With DD-PBE0 on HSE06 geometries, we obtain for a Tc dopant on a Si site in beta-trisilicon tetranitride (charge state 0, total spin 1/2, point group approx. Cs) a net spin magnetization summed over all N sites of 0.23 electrons, a net spin magnetization summed over all Si sites of 0.03 electrons and a net spin magnetization summed over all Tc sites of 0.74 electrons.